GGA-PBEsol run on Ir(111), with a quarter layer of O in fcc hollows (2×2), band of the skeletal bend at CH bonded to two C and Ru (mixed with the bend of CH bonded to two C and Ru; the 2nd highest in wavenumber of 3 such; one mode per cell) at the reacting site after the step Ru(EtCp)2 → C14H17Ru* + H* (Ru(EtCp)2 dissociates at a C-H bond of an ethyl's CH3), 1.0 nm² cell (remark: not checked against measurements; the product may have lower forms) finished: infrared intensity (per cell, field normal to the surface) = 0.2 km/mol
r²SCAN on HSE06 geometries run on wurtzite AlN in P63mc, Ca on Al's site next to interstitial H, charge -1, spin 1/2, about Cs symmetry, nucleus: Al with 4 N at 1.85 to 1.94 Å and 1 H at 2.00 Å, 2.0 Å from the atom with the most spin, mean of 2 alike (remark: this charge is never the stable one; the isotropic part lacks core polarization) finished: isotropic ²⁷Al hyperfine coupling a = -7.27 MHz, axial ²⁷Al hyperfine coupling b (A∥ = a + 2b) = 0.80 MHz
RPBE run on grain-boundary diffusion of O in the Σ9 (114)[1-10] symmetric tilt boundary of bcc Nb (remark: the same calculation in r2SCAN missed its lab check) finished: energy of the substitutional O above the most stable state of O there = 0.40 eV, energy of the interstitial O above the most stable state of O there = 0.00 eV
r²SCAN with a full core hole run on amorphous Ga-Zn-O with Ga:Zn = 1:2, O atom (of a hydroxyl; neighbours Ga at 1.97 Å (which has 4 O), Zn at 1.98 Å (4 O); H at 0.979 Å; 0.98 Å from the defect) at interstitial H (charge +1; as a hydroxyl; nearest metals Zn at 2.3 Å, Ga at 2.4 Å, Ga at 2.8 Å, Zn at 3.0 Å and Zn at 3.1 Å), 1 eV broadening, energies calibrated against the measured ZnO peak (remark: such values missed their lab check; a learned potential made the glass; includes a lasting rearrangement of the glass) finished: onset of the O K-edge absorption (where the cross-section reaches 0.25 Mb) = 534.09 eV, centroid of the O K-edge absorption (over 528 to 548 eV) = 539.17 eV, peak energy of the O K-edge absorption (the only peak) = 536.8 eV